Simulation summary

rev-vdW-DF2 predicts that the reaction Ru(C2H5)Cp(CO)2* + O* → Ru(C2H5)Cp(CO)* + CO2* on Ru(10-15) (remark: a lower path, on which other bonds change too, may exist; a much lower path may exist) has a Ru-C bond length in the transition state (breaking bond) of 2.88 Å, a C–O distance in the transition state, forming bond of 1.81 Å, a magnitude of the imaginary vibrational wavenumber at the saddle point, slab kept rigid of 410 cm^-1, a net Bader charge of the adsorbate at the transition state of -1.40 e and a ΔZPE‡ (forward) of 0.02 eV.